According to LDA, monoclinic (P21/c) Hf0.5Zr0.5O2 with Y on 6.25% of the cation sites and compensating vacancies on 1.56% of the O sites (clamped to the polar phase's (001) plane at +3% biaxial strain, in its own lowest orientation, one quasi-random Hf15Zr15Y2O63 cell) (remark: not checked against measurements) has a min(apc, bpc, cpc) of 5.077 Å, a second-longest pseudocubic lattice parameter of 5.163 Å and a largest of the three pseudocubic cell lengths of 5.363 Å.